Simulation summary

Q: What does HSE06 give for wurtzite aluminium arsenide (#186)?
A: The bulk modulus is 76 GPa.
When AlAs (F-43m) is measured, the bulk modulus is 77.2 GPa.

Q: What does PBEsol give for Nb4SnC2P (#187)?
A: The bulk modulus is 200 GPa.

Task: estimate the PET-OMat-S (machine-learned potential) result for intermetallic Cu7GaAl4 (#2).
Answer: bulk modulus 115 GPa

Task: estimate the HSE06 result for MgNb2C (magnesium niobium carbide) (#8).
Answer: bulk modulus 138 GPa

Q: What does PBEsol give for Ca3Ga4Al2 (C2/m)?
A: The bulk modulus is 51 GPa.

Task: estimate the PBEsol result for Zr2TiVN4 (zirconium titanium vanadium nitride) (#160).
Answer: bulk modulus 285 GPa

Q: What does r2SCAN give for Sc4AsTe2Se2 (#12)?
A: The bulk modulus is 58 GPa.

Q: What does PBEsol give for Sc3Pd2Al3Si (scandium palladium aluminum silicide) (#189)?
A: The bulk modulus is 110 GPa.

Task: estimate the PBEsol result for Cs2Te3 (cesium telluride) (#71).
Answer: bulk modulus 18 GPa

Q: What does PBEsol give for InGaAl4N2P4 (#8)?
A: The bulk modulus is 103 GPa.

Q: What does SevenNet-l3i5 (machine-learned potential) give for NiZn5 (Amm2)?
A: The bulk modulus is 102 GPa.

Task: estimate the SevenNet-0 (machine-learned potential) result for YNbAsO (#129).
Answer: bulk modulus 44 GPa

Task: estimate the SevenNet-0 (machine-learned potential) result for intermetallic SrCaAuAl (#38).
Answer: bulk modulus 25 GPa

Q: What does PBEsol give for Mg2Ge2PAs3 (#5)?
A: The bulk modulus is 60 GPa.

Q: What does PET-OMAD-S (machine-learned potential) give for intermetallic LaIr2Ga2 (#129)?
A: The bulk modulus is 137 GPa.

Task: estimate the PET-OMat-S (machine-learned potential) result for intermetallic Th3Pt4 (#148).
Answer: bulk modulus 127 GPa